According to r2SCAN, the 99Ru Mössbauer spectrum of Sc5RuAg4 (space group P4/mmm) has an isomer shift (IS) at the Ru site relative to Ru metal of -0.08 mm/s, an e²qQ for Ru of 0.35 mm/s, a V_zz(Ru) of 4.48 ×10²¹ V/m² and an EFG asymmetry (Ru) of 0.00.

At the r2SCAN level, Mg5Ru (space group C2/m) shows an interband contribution to ε_2 at 0.5 eV of 44, an interband contribution to ε_2 at 0.75 eV of 41, an interband contribution to ε_2 at 1 eV of 31, an interband contribution to ε_2 at 1.25 eV of 28, an interband contribution to ε_2 at 1.5 eV of 23 and an interband contribution to ε_2 at 2 eV of 20.

At the r2SCAN level, Sc2HfZn5 (space group I4/mmm) shows a heat of formation of -0.29 eV/atom.

At the r²SCAN+rVV10 shifted to the HSE06 gap level, Cs2Y2PaS6 (space group C2/m) shows a computed absorption onset energy minus bandgap of 0.03 eV, a direct absorption edge (α = 10 μm⁻¹) of 4.70 eV, a direct absorption coefficient at 589 nm of 4.0 per μm and a η_max of an ideal 0.5 μm thick solar cell (direct transitions only) of 18.8 %.

At the r2SCAN level, ScZr2Ni3 (space group P4/mmm) shows a DOS at E_F of 0.95 per eV per atom.

At the r2SCAN level, Sc4CoPt2Zn (space group R-3m) shows a mean net atomic charge of Sc from Bader analysis of 1.59 e, a mean net atomic charge of Co from Bader analysis of -0.95 e, a mean net atomic charge of Pt from Bader analysis of -2.33 e and a mean net atomic charge of Zn from Bader analysis of -0.73 e.

At the HSE06 level, K2Pt(NO2)3Cl3 (space group P2_1/m) shows a computed E_g^dir of 4.08 eV, a computed band gap including spin-orbit coupling of 4.06 eV and a computed smallest same-k valence-to-conduction gap with SOC of 4.10 eV.

According to r²SCAN+rVV10, RbKCuCl4 (space group P2_1/m) has a m_e*[010] of 3.6 mₑ.

At the r2SCAN level, Sr2TiPt4Ge3 (space group P-4m2) shows a mean net atomic charge of Sr from Bader analysis of 1.40 e, a mean net atomic charge of Ti from Bader analysis of 1.39 e, a mean net atomic charge of Pt from Bader analysis of -1.21 e and a mean net atomic charge of Ge from Bader analysis of 0.21 e.

According to r2SCAN, Li3LuSb2 (space group P-3m1) has an average volume per atom of 20.6 Å³/atom.

At the r2SCAN level, EuPd2 (space group Fd-3m) shows a nearest-neighbour Pd–Pd distance of 2.74 Å and a shortest Eu–Pd bond length of 3.22 Å.

At the r2SCAN level, LaMg3Co (space group P21/m) shows a heat of formation of 0.02 eV/atom.

According to r²SCAN shifted to the HSE06 gap, Zn2PaPuO8 (space group Cmmm) has a static refractive index n(0) of 2.33, an ε_inf of 5.43, a n(589 nm) of 2.55, a Δn(λ → ∞) of 0.308, a Δn(589 nm) of 0.443 and a direct absorption edge (α = 1 μm⁻¹) of 2.34 eV.

According to r²SCAN+rVV10, C12H12Br3N2Sb (space group P-1) has a hole effective mass at 19° from the b axis of 3.5 mₑ, an effective mass of holes at an angle of 24° to [1−10] of 6.6 mₑ and an effective hole mass along a direction tilted 5° from the normal to the a–b plane of 27 mₑ.

At the r2SCAN level, V3WRu2 (space group Cmmm) shows a Fermi-level DOS including spin-orbit effects of 0.84 per eV per atom and a cohesive energy including spin-orbit coupling of 5.89 eV/atom.

According to r²SCAN+rVV10 shifted to the HSE06 gap, K3PaSn2S6 (space group C2/m) has a refractive index along c* at a wavelength of 589 nm of 2.37, a refractive index for 589 nm light polarised parallel to the b-axis of 2.83 and an a-axis refractive index at 589 nm of 2.83.